Simulation summary

Formula & Symmetry & System & Theory & Remark & Result \\
\hline
gas-phase dissociative electron attachment e⁻ + Mo(NtBu)2(NMe2) → Mo(NtBu)2 + NMe2⁻ & - & - & ωB97M-V//ωB97X-D3(BJ) & not checked against measurements; a ground state's spin is unsure & thermochemical threshold energy at 0 K 3.15 eV \\
amorphous In₂O₃ & - & In atom (neighbours O at 2.15, 2.18, 2.19 and 2.42 Å; H at 1.80 Å; nearest metal In at 3.19 Å; 1.8 Å from the defect) at an O vacancy holding two H (charge +2; as one H on metal and a hydroxyl; the missing O was bonded to 4 In; nearest metals In at 2.0 Å, In at 2.3 Å, In at 2.4 Å, In at 3.0 Å and In at 3.7 Å) & HSE06 ΔSCF on r²SCAN geometries & not checked against measurements; a learned potential made the glass; without the cell's charged background, about 0.2 eV higher per unit of positive charge & core-level In 3d binding-energy shift (relative to its element's mean in the defect-free film) 0.31 eV \\
reaction Zn(N(CH3)2)(C2H5)* → Zn(C2H5)* + N(CH3)2* on W(110) & - & - & r²SCAN+rVV10//rev-vdW-DF2 & the same calculation in rev-vdW-DF2 missed its lab check; no saddle, as the path falls straight to the products; the top lies below the separated reactants or products & energy of the proposed path's top above the adsorbed reactant -0.01 eV; energy of the proposed path's top relative to the gas-phase reactant -3.21 eV \\
zinc-blende GaAs & F-43m & Ca on Ga's site, charge -1, no free-carrier scattering, 1e20 defects/cm³ & HSE06 (partly with r²SCAN force constants) + T-matrix and Boltzmann transport & the same calculation in r2SCAN missed its lab check on dopants that give free carriers; the defect's scattering is probably a little low; from a small supercell, whose images affect the defect strongly & mean phonon-defect scattering rate from the force-constant change alone (0.5 THz) 0.18 ns⁻¹; mean phonon-defect scattering rate from the force-constant change alone (1 THz) 8.0 ns⁻¹; mean phonon-defect scattering rate from the force-constant change alone (1.5 THz) 95 ns⁻¹; mean phonon-defect scattering rate from the force-constant change alone (2 THz) 96 ns⁻¹; mean phonon-defect scattering rate from the force-constant change alone (3 THz) 59 ns⁻¹; mean phonon-defect scattering rate from the force-constant change alone (4 THz) 5.1 ns⁻¹ \\